Computed values

Calculations on the reaction Ni(CH2CHCH)(Cp)* → Ni(Cp)* + CH2CHCH* on Al/Ni-terminated NiAl(110) with rev-vdW-DF2 yield a d_TS(Ni-C), breaking bond of 2.38 Å, a magnitude of the imaginary frequency at the transition state in the rigid-slab approximation of 66 cm⁻¹, a Q_ads^TS (Bader, net) of -1.53 e and a ΔE_ZPE‡ for the forward reaction of -0.03 eV.
With rev-vdW-DF2, we obtain for the reaction Ni(CH2CHCH2)(CH2CHCH)* → Ni(CH2CHCH2)* + CH2CHCH* on Ni-terminated δ-Ni2Si(100) (axes b < a < c) (remark: the saddle has no imaginary mode on a rigid slab) a d_TS(Ni-C), breaking bond of 3.27 Å, a Q_ads^TS (Bader, net) of -1.11 e and a ΔE_ZPE‡ for the forward reaction of 0.02 eV.